First-principles data

Crystal; Symmetry; System; Method; Result
LaPt2Ge2; I4/mmm, tetragonal; -; optB88-vdW; density of states within about 0.2 eV of the Fermi level 0.630 states/eV per atom
HfTaAl4; F-43m; -; r2SCAN; "density of states within about 0.2 eV of the Fermi level 0.427 states/eV per atom; Drude plasma energy (mean over directions) 4.312 eV; resistivity times mean free path, ρλ (mean over directions) 16.04 10⁻¹⁶ Ω m²"
ordered ScSe0.5S0.5; R3m, rhombohedral; -; LDA; "density of states within about 0.2 eV of the Fermi level 0.208 states/eV per atom; mean Fermi velocity 2.880 10⁵ m/s"
β1-Cu3Al; -; +0.75% uniaxial strain parallel to [111]; PBEsol; "density of states within about 0.2 eV of the Fermi level 0.267 states/eV per atom; mean Fermi velocity 11.72 10⁵ m/s; energy relative to the unstrained cell 0.562 meV/atom; uniaxial stress, positive in tension 2.042 GPa"
Mo4Se3; R-3m; -; r²SCAN+rVV10; density of states within about 0.2 eV of the Fermi level 0.506 states/eV per atom
Y2PdSi; Amm2; -; PBEsol; "density of states within about 0.2 eV of the Fermi level 0.599 states/eV per atom; mean Fermi velocity 2.960 10⁵ m/s; shear modulus (Hill average) 37.51 GPa; Young's modulus (Hill average) 98.60 GPa; Drude plasma energy (mean over directions) 2.533 eV; resistivity times mean free path, ρλ (mean over directions) 27.48 10⁻¹⁶ Ω m²"
BaSrCuAs2; Cmc21, orthorhombic; -; LDA; density of states within about 0.2 eV of the Fermi level 0.601 states/eV per atom
In2SbAlAs4; R3m, rhombohedral; -; r2SCAN; density of states within about 0.2 eV of the Fermi level 0.125 states/eV per atom